Simulation summary

Sn2CdS3 in I4/mmm, #139; r2SCAN; density ρ 5.214 g/cm³; nearest-neighbor distance averaged over all atoms 2.655 Å; length of lattice vector a 4.073 Å; lattice parameter c 17.12 Å; average distance from the S site to its 6 nearest neighbors 2.872 Å
AlNi2V in P4/mmm, #123, -1% (001) biaxial strain; r2SCAN; average volume per atom 12 Å³/atom
InCs2F5 in P4/mmm, #123; r2SCAN; formation energy from the elements -3.0 eV/atom
NbTe2 in Fmm2; LAK; density of electronic states g(E) within roughly 0.2 eV on either side of the Fermi level 0.890 states/eV per atom; average Fermi velocity 2.708 10⁵ m/s
Co2PtAl3 in P4/mmm; TPSS; calculated bandgap 0.0 eV
NiCo2Ru in Cm, #8; r2SCAN (remark: doubtful: it includes the strain energy of another functional's geometry); formation energy from the elements 0.1 eV/atom
OsCrKO6 in P312, #149; r2SCAN (remark: doubtful: two programs disagree under PBEsol); net spin moment 0.3 μ_B/atom
Pt2GeSi2 in P6_3/mmc, #194; LDA; formation energy from the elements -0.6 eV/atom